DFT results

DFT-r2SCAN predicts that Al replacing Si at the (211) twin in C11b-structured WSi2 (one solute atom per 0.85 nm²) (remark: not checked against measurements) has an E_seg,min (from a substitutional site in bulk WSi2, negative if bound) of -0.57 eV. RPBE on r2SCAN geometries gives Bi on Si's site in Mo3Si [Pm-3n] (remark: not checked against measurements) a solution energy of Bi relative to bulk Bi and bulk Si of 3.77 eV.